DFT results

Cu2HgGeS4 (Pmn21) (at 12 GPa) was studied in r²SCAN-L, where its median optical transition energy equals 4.836 eV.
tetragonal BaCuPSe4 (I-4) was studied in DFT (PBEsol) (remark: without LO-TO splitting), where its highest phonon wavenumber at q = 0 (without LO–TO splitting) equals 395 cm-1.
Within OFR2, Te2BiAsCl2 (Cm) (remark: doubtful: it includes the strain energy of another functional's geometry) is found to have an enthalpy of formation of -0.50 eV per atom.
monoclinic Nb2V2B3 (C2/m) was studied in SCAN+rVV10, where its DOS near EF (about ±0.2 eV) equals 0.407 states/eV per atom.
rhombohedral InGaAl3Sb5 (R3m) (R3m chemical order, 7% hetero-pairs) was studied in r2SCAN meta-GGA, where its computed band gap equals 0.29 eV.
tetragonal Na3GaI4 (I4/mmm) (uniaxially strained by -3% along [110]) was studied in HSE06 hybrid DFT, where its volume equals 34.5 A^3/atom.
Within DFT-LDA, cubic Mo4Co4SiGe3 (P-43m) is found to have a computed band gap of 0.00 eV.
Within SevenNet-0 (machine-learned potential), cubic Co8Fe4SnSi3 (Pm-3m) is found to have a K0 of 227 GPa.
Within r²SCAN+SOC, rhombohedral TaMoSi2 (R-3m) (remark: doubtful: it includes the strain energy of another functional's geometry) is found to have an enthalpy of formation of 0.14 eV per atom.
tetragonal Sc2TeS (P4/mmm) was studied in HSE06 hybrid DFT, where its computed band gap equals 0.00 eV.
Within MACE-MPA-0 (machine-learned potential), tetragonal Ba8LaYSe10 (P4) is found to have a c44 of 15.69 GPa, a ν (Hill average) of 0.258, a speed of sound (longitudinal, polycrystalline) of 3.665 km s⁻¹, a vt (polycrystal) of 2.092 km s⁻¹ and a Debye characteristic temperature from elastic data of 212.5 K.
rhombohedral HfInS2 (R-3m) was studied in optB88-vdW, where its volume equals 25.1 A^3/atom.
Within HSE06 hybrid DFT, tetragonal LaNiAs2 (P4/nmm) (biaxial ε∥ = +2%, (001) plane) is found to have a computed band gap of 0.00 eV.
orthorhombic RuGa2 (Fddd) (biaxial ε∥ = +1%, (001) plane) was studied in GW (G0W0@r²SCAN), where its computed minimum direct band gap equals 1.466 eV.
In3AlSb4 (P4/mmm) was studied in r2SCAN meta-GGA, where its lattice constant a equals 4.253 Å, its cell parameter along the c axis equals 12.02 Å, its crystal density equals 6.555 g/cm3 and its mean nearest-neighbour distance equals 2.925 Å.
trigonal MgZn2O3 (P-3m1) was studied in DFT (PBEsol), where its enthalpy of formation equals -1.86 eV per atom.
Within PBEsol+SOC, cubic Ba2IrZnO6 (Fm-3m) (remark: doubtful) is found to have a net magnetic moment μ of 0.15 μB per atom.
Within r2SCAN meta-GGA, Bi2Ir2O7 (Fd-3m) (+1.5% biaxial strain in the (111) plane, other dimensions held) is found to have a reflectance at 589 nm of 13.05 %, an optical constant n at 589 nm of 2.087, a k at 589 nm of 0.268, an optical constant n at 193 nm of 1.606 and a k at 193 nm of 1.652.
Within DFT (PBEsol), tetragonal Hf8Ni (I4/mmm) is found to have a volume of 19.9 A^3/atom.
tetragonal Ga3Al2As2Sb3 (I-4m2) was studied in DFT (PBEsol), where its Hill shear modulus equals 33.37 GPa, its Hill-averaged Young's modulus equals 84.07 GPa, its c11 equals 109.5 GPa, its c12 equals 23.42 GPa and its c13 equals 42.68 GPa.
triclinic C4H5IN2O (P-1) (P = 4 GPa) was studied in PBEsol+D3 (remark: doubtful), where its CBM effective mass equals 1.48 m_e.
Within r2SCAN meta-GGA, ilmenite-type zinc metatitanate (R-3) (biaxial ε∥ = +2%, (0001) plane) is found to have a volume of 10.6 A^3/atom.
Within PET-MAD-S 1.6 (machine-learned potential), orthorhombic Nb2GaSn3 (Fdd2) (remark: without LO-TO splitting) is found to have a highest phonon wavenumber at q = 0 (without LO–TO splitting) of 254 cm-1.
Within LAK, RuIrCo (P3m1) (at 4 GPa) (remark: doubtful) is found to have a volume of 13.4 A^3/atom.
trigonal ThCu2Sb2 (P-3m1) (biaxial ε∥ = +2.25%, (0001) plane) was studied in DFT-LDA, where its DOS near EF (about ±0.2 eV) equals 0.119 states/eV per atom.
rhombohedral Mg3ZnSTe3 (R3m) was studied in r2SCAN meta-GGA, where its volume equals 29.4 A^3/atom.
Co4In3Sn3 (P2/c) was studied in r2SCAN meta-GGA, where its DOS near EF (about ±0.4 eV) equals 0.653 states/eV per atom.
tetragonal Sc2NiAl4Ge2 (I4/mmm) was studied in DFT (PBEsol), where its DOS near EF (about ±0.2 eV) equals 0.344 states/eV per atom.
A two-dimensional (2D) nanosheet of ScGeBiTe4 (biaxial in-plane strain ε = +3%) was studied in r2SCAN meta-GGA, where its computed band gap equals 0.91 eV.
Within HSE06 hybrid DFT, Al2SbAs (P-6m2) is found to have a computed band gap of 0.00 eV.
tetragonal La5TlSe4 (I4/m) was studied in PET-OMat-S (machine-learned potential), where its K0 equals 58 GPa.
Within HSE06 hybrid DFT, tetragonal Na3TaSe4 (I-42m) (remark: doubtful: two programs disagree under PBEsol) is found to have a hole effective mass (harmonic mean over directions) of 2.619 m_e.